Calculated properties

Crystal, Space group, System, Theory, dNN(I–Sb) at q = +1 [Å], "Distance of the I atom from the lattice site, charge +1 [Å]", dNN(I–Sb) at q = -1 [Å], "Distance of the I atom from the lattice site, charge -1 [Å]"
orthorhombic antimony triselenide, Pnma, "I at the Se position (ISe), Wyckoff position 4c, coordinated by 3 Sb at an average distance of 2.76 Å", HSE, 3.07, 0.24, 3.07, 0.28